DFT results

Task: estimate the PET-OMat-S (machine-learned potential) result for the (110) surface of NbMnIrAl (F-43m) (8.6 Å film).
Answer: surface energy 2.13 J/m^2

Q: What does r2SCAN+SOC give for the (10-10) face of La4Au2Ag3 (P-3m1, #164) (8.8 Å thick film) (remark: doubtful: it includes the strain energy of another functional's geometry)?
A: The surface energy is 0.95 J/m^2.

Task: estimate the HSE06 result for the (11-20) face of Eu2PI (R-3m, #166) (4.3 Å thick film) (remark: doubtful: it includes the strain energy of another functional's geometry).
Answer: surface energy 0.56 J/m^2

Task: estimate the r²SCAN result for the (0 1 0) face of SrTaF7 (P2_1/m, #11) (10.8 Å thick film).
Answer: surface energy 0.32 J/m^2

Q: What does r²SCAN give for the (0 1 0) face of ScNb2B4 (Immm, #71) (8.4 Å thick film)?
A: The surface energy is 3.87 J/m^2.

Task: estimate the HISS result for the (11-20) surface of Ti4InGeC2 (P-6m2) (6.2 Å film) (remark: doubtful: it includes the strain energy of another functional's geometry).
Answer: surface energy 2.48 J/m^2

Q: What does PET-MAD-S 1.6 (machine-learned potential) give for the (1 0 0) face of Pb2CdS3 (Immm, #71) (8.0 Å thick film)?
A: The surface energy is 0.41 J/m^2.

Q: What does r²SCAN give for the (0 0 1) face of Y3AlSe2 (Immm, #71) (6.3 Å thick film)?
A: The surface energy is 1.11 J/m^2.

Task: estimate the HSE06 result for the (110) surface of BSi2As (I-42d) (9.0 Å film) (remark: doubtful: it includes the strain energy of another functional's geometry).
Answer: surface energy 1.74 J/m^2

Q: What does PBEsol give for the (1 1 0) face of Cr2Mn3Al (P4/mmm, #123) (4.0 Å thick film) (remark: doubtful)?
A: The surface energy is 2.73 J/m^2.

Q: What does PBEsol give for the (1 1 0) face of MoPt3 (Pmmm, #47) (9.0 Å thick film)?
A: The surface energy is 2.09 J/m^2.

Q: What does r²SCAN give for the (1 0 0) face of SrRhGa3 (I4mm, #107) (6.5 Å thick film)?
A: The surface energy is 0.97 J/m^2.

Task: estimate the HSE06 result for the (11-20) surface of RuCo2Ni2Al5 (Cm) (8.1 Å film) (remark: doubtful: it includes the strain energy of another functional's geometry).
Answer: surface energy 2.03 J/m^2

Task: estimate the r²SCAN result for the (110) surface of BaCaZn (C2/m) (8.5 Å film).
Answer: surface energy 0.44 J/m^2

Task: estimate the HSE06 result for the (11-20) face of Sc2AsS (R-3m, #166) (9.3 Å thick film) (remark: doubtful: it includes the strain energy of another functional's geometry).
Answer: surface energy 1.21 J/m^2

Task: estimate the PBEsol result for the (100) surface of MgLaSn (I4/mmm) (4.5 Å film).
Answer: surface energy 1.05 J/m^2